In2CTe in R3m, -2% biaxial strain in the (0001) plane by PBE → energy relative to the unstrained cell 8.426 meV/atom, mean in-plane stress, positive in tension -2.676 GPa